DFT results

Calculations on a Ti_{V} center in Ta2VO6 [P42/mnm] (site fraction 1/4) with BEEF-vdW (remark: not the ground state) yield a theoretical highest occupied to lowest unoccupied eigenvalue gap of 0.000 eV.
Calculations on a Se_{Sb} center (site 2 of 5) in In4Ga4As3Sb5 [Pmm2] (site fraction 1/10) with r2SCAN meta-GGA yield a theoretical highest occupied to lowest unoccupied eigenvalue gap of 0.000 eV.